| crystal | space group | method | result |
|---|---|---|---|
| TlIn2PuI6 | R3 | r2SCAN+U | ⟨q_Bader⟩(Tl) 0.64 e; ⟨q_Bader⟩(In) 0.67 e; ⟨q_Bader⟩(Pu) 1.79 e; ⟨q_Bader⟩(I) -0.63 e |
| BaMnMo2O8 | R-3 | r2SCAN+U | VB1–VB2 splitting in the spin channel of the VBM 0.00 eV |
| BaRu2O8 | C2/m | HSE06 | theoretical E_g (direct) 1.08 eV |
| WMn5 | F-43m | r2SCAN | unscreened plasma frequency 2.54 eV; Fermi-surface rms average of v_F 2.16 ×10⁵ m/s; product of resistivity and mean free path 17.4 ×10⁻¹⁶ Ω m² |